Computed values

[r2SCAN+rVV10] initially bare Nb(110), after adsorbing 19.6 O per nm², reaction 1/2 O2(g) → O(surface), 0.92 nm² cell (remark: this method missed its lab check; a rebuilt layer, which a real surface needn't reach): integral reaction energy at this coverage, averaged from zero coverage = -4.84 eV, mean ΔE_rxn from 13.0 nm⁻² up to this coverage = -4.85 eV